First-principles data

formula & space group & system & method & adsorption energy of whole H2 by a learned potential, which relaxed the structures [eV] \\
\hline
TiAuAl & P63/mmc & (0001) surface & PET-MAD & -0.35 \\